DFT results

crystal; symmetry; system; theory; frequency of the lowest-lying optic mode at the Brillouin-zone centre (r²SCAN, imaginary taken as negative) [cm⁻¹]; maximum Γ-point phonon frequency ω_max (r²SCAN, no non-analytic term correction) [cm⁻¹]; ω_min at cell-doubling q-points (r2SCAN, negative if imaginary) [cm⁻¹]; largest imaginary phonon frequency (r2SCAN, given as negative, 0 if none) [cm⁻¹]; highest phonon frequency calculated with r2SCAN [cm⁻¹]; avg. phonon freq. (DFT, r2SCAN) [cm⁻¹]
AlRh(BO3)2; #148; element: Al; r2SCAN, harmonic; 308; 1285; 155; 0; 1402; 596
RbBaBi; #62; element: Ba; r2SCAN, harmonic; 31; 99; 18; 0; 108; 62
cubic ReO3; Pm-3m; -; r2SCAN, harmonic; 358; 707; 48; 0; 1005; 418
Li4ZnPF3; #63; -; r2SCAN, harmonic; 87; 577; 47; 0; 647; 288